formula & space group & system & method & remark & ⁹¹Zr anisotropic hyperfine coupling constant b (A∥ = a + 2b) [MHz] \\
\hline
monoclinic ZrO2 & - & La(Zr)–Ta(Zr) complex, charge +1, spin 1/2, about C1 symmetry, nucleus: Zr with 7 O at 2.03 to 2.27 Å, 2.27 Å from the atom with the most spin & DD-PBE0 on HSE06 geometries & hardly checked against measurements for such a metal; a lower, rearranged state exists; the isotropic part lacks core polarization & 0.29 \\
ordered Hf0.5Zr0.5O2 & Pc & Y(Zr)–H(i) complex, polar orthorhombic phase, Hf and Zr in alternate (001) planes, charge -1, spin 1/2, about C1 symmetry, nucleus: Zr with 7 O at 2.11 to 2.28 Å and 1 H at 2.50 Å, with the most spin & PBEsol on HSE06 geometries & hardly checked against measurements for such a metal; this charge is never the stable one; the orbital term is left out, and may be large; the isotropic part lacks core polarization & -15.9 \\